DFT results

* monoclinic HfO2 (space group P21/c), C on O's site next to Zr on Hf's site, charge -1, spin 1/2, on the O site with 4 Hf at a mean 2.20 Å, about C1 symmetry, nucleus: O with 3 Hf at 2.04 to 2.15 Å, 2.92 Å from the atom with the most spin: DD-PBE0 on HSE06 geometries (remark: this charge is never the stable one) isotropic hyperfine parameter a for ¹⁷O -7.40 MHz, ¹⁷O dipolar hyperfine coupling T (A∥ = a_iso + 2T) -3.81 MHz, electric quadrupole interaction constant eQV_zz/h of O-17 -0.73 MHz, ∫(ρ↑ − ρ↓) dV over the atom's Voronoi cell 0.024 electrons